HfAuCuIn (space group #216)
functional: LDA
remark: doubtful
Fermi velocity averaged over the Fermi surface: 7.082 10⁵ m/s

TiNi2Pt (space group P4/mmm), +3% biaxial strain in the (001) plane, other dimensions held
functional: r2SCAN
Fermi velocity averaged over the Fermi surface: 1.957 10⁵ m/s
strain energy per atom: 33.05 meV atom⁻¹
mean in-plane stress σ∥ (positive = tensile): 13.28 GPa

SiPd2 (space group I4/mmm), +1.12% shear strain between [100] and [001]
functional: SCAN+rVV10
remark: doubtful
Fermi velocity averaged over the Fermi surface: 8.383 10⁵ m/s

ZnRhTe (space group #216), +2.4% equibiaxial strain in (110)
functional: LAK
Fermi velocity averaged over the Fermi surface: 6.453 10⁵ m/s

TaCu (space group #221)
functional: mBEEF
remark: doubtful
Fermi velocity averaged over the Fermi surface: 3.698 10⁵ m/s

PdCu (space group #59)
functional: PBEsol
Fermi velocity averaged over the Fermi surface: 3.719 10⁵ m/s
shear modulus (VRH average): 55.38 GPa
Young's modulus (Voigt–Reuss–Hill average): 151.1 GPa
ν_VRH: 0.364
polycrystalline longitudinal elastic wave velocity vl: 4.899 km s⁻¹
transverse acoustic velocity vT in polycrystalline form: 2.265 km s⁻¹

BaPdAs (space group #187)
functional: HSE06
Fermi velocity averaged over the Fermi surface: 6.642 10⁵ m/s

barium digermanide (BaGe2) (space group #191)
functional: OFR2
remark: doubtful
Fermi velocity averaged over the Fermi surface: 5.141 10⁵ m/s